| formula | symmetry | functional | enthalpy of formation [eV atom⁻¹] |
|---|---|---|---|
| MgZnSSe | P3m1 | PET-MAD-S 1.6 (machine-learned potential) | -1.26 |